Compound & Symmetry & Case & Method & Remark & Result \\
\hline
Hf2GaAs3 & P-4m2 & - & AM05 & - & mean density of states in a window of roughly ±0.4 eV centred on E_F 0.354 states/eV per atom \\
MgAg2Ga5 & Pbam & - & DFT-HSE06 & - & mean density of states in a window of roughly ±0.4 eV centred on E_F 0.291 states/eV per atom \\
HfPd14Ag & P4/mmm & neutral palladium vacancy defect (site 1 of 5), calculated in a cell of 32 atoms & AM05 & - & mean density of states in a window of roughly ±0.4 eV centred on E_F 1.103 states/eV per atom \\
Hf6InAl & P4/mmm & lead at the aluminum position, 1 of 4 replaced & vdW-DF3-opt1 & - & mean density of states in a window of roughly ±0.4 eV centred on E_F 0.840 states/eV per atom \\
VTiCN & R3m & neutral carbon vacancy defect (next to 6 V), calculated in a cell of 32 atoms & vdW-DF3-opt1 & - & mean density of states in a window of roughly ±0.4 eV centred on E_F 0.458 states/eV per atom \\
platinum ditelluride & P-3m1 & - & r2SCAN+D3(BJ)-ATM & - & mean density of states in a window of roughly ±0.4 eV centred on E_F 0.362 states/eV per atom \\
Ti5Al2C3 & R-3m & indium at the aluminum position, 25% In-doped & DFT-r2SCAN & - & mean density of states in a window of roughly ±0.4 eV centred on E_F 0.324 states/eV per atom \\
Ta2NbMo2S10 & P1 & iodine at the sulfur position (site 5 of 10), 1 of 20 replaced & r2SCAN+D3(BJ) & - & mean density of states in a window of roughly ±0.4 eV centred on E_F 0.361 states/eV per atom \\
LaYAuSi3 & Fmmm & neutral Si interstitial, 24-atom cell & mTASK & - & mean density of states in a window of roughly ±0.4 eV centred on E_F 0.252 states/eV per atom \\
Pd2Ni2GeSi & P4mm & Fe substituting for Ni, 1 in 8 & TASK & - & mean density of states in a window of roughly ±0.4 eV centred on E_F 0.293 states/eV per atom \\
MgPtAgGa & F-43m & cadmium at the magnesium position, 1 of 8 replaced & DFT-r2SCAN & doubtful & mean density of states in a window of roughly ±0.4 eV centred on E_F 0.306 states/eV per atom \\
AlB2-type scandium diboride & P6/mmm & - & HSE12 & - & mean density of states in a window of roughly ±0.4 eV centred on E_F 0.205 states/eV per atom \\
MgZr4InC2 & P-6m2 & Sn substituting for In, 1 in 4 & DFT-HSE06 & - & mean density of states in a window of roughly ±0.4 eV centred on E_F 0.392 states/eV per atom \\
Sr5Ca3Ni4 & P1 & - & vdW-DF2 & - & mean density of states in a window of roughly ±0.4 eV centred on E_F 0.934 states/eV per atom \\
In5N2As3 & Imm2 & - & DFT-PBEsol & doubtful: it relaxed to a cell whose proportions differ from the given one's by over 8% & mean density of states in a window of roughly ±0.4 eV centred on E_F 0.067 states/eV per atom \\
Nb2VIr5 & Amm2 & - & DFT (LDA) & - & mean density of states in a window of roughly ±0.4 eV centred on E_F 0.795 states/eV per atom; maximum site-projected spin moment 0.001 Bohr magnetons \\
Y3ScIn4 & P4/mmm & neutral indium vacancy defect (8-fold site), calculated in a cell of 32 atoms & r2SCAN+SOC & - & mean density of states in a window of roughly ±0.4 eV centred on E_F 0.623 states/eV per atom \\
Pt2Co3Cu3 & C222 & - & PBEsol+SOC & - & mean density of states in a window of roughly ±0.4 eV centred on E_F 1.133 states/eV per atom; maximum site-projected spin moment 1.718 Bohr magnetons; highest atom-resolved orbital moment m_L in absolute value 0.095 Bohr magnetons \\
Sr2CoPdN & P4/mmm & barium at the strontium position, 1 of 12 replaced & DFT-PBEsol & - & mean density of states in a window of roughly ±0.4 eV centred on E_F 0.472 states/eV per atom \\
Hf2V3Rh & R-3m & neutral vanadium vacancy defect, calculated in a cell of 24 atoms & DFT-r2SCAN & - & mean density of states in a window of roughly ±0.4 eV centred on E_F 0.977 states/eV per atom \\
Ag2GaS3 & Cc & phosphorus at the sulfur position (site 3 of 3), 1 of 24 replaced & HSEsol & - & mean density of states in a window of roughly ±0.4 eV centred on E_F 0.406 states/eV per atom \\
Ti2ZnN & P63/mmc & - & DFT-HSE06 & - & mean density of states in a window of roughly ±0.4 eV centred on E_F 0.348 states/eV per atom \\
Ba2Au3SnSb4 & C222 & - & DFT-r2SCAN & - & mean density of states in a window of roughly ±0.4 eV centred on E_F 0.316 states/eV per atom \\
Mg3FeAl9Si5 & P31m & arsenic at the silicon position (site 2 of 2), 1 of 15 replaced & DFT-PBEsol & - & mean density of states in a window of roughly ±0.4 eV centred on E_F 0.263 states/eV per atom \\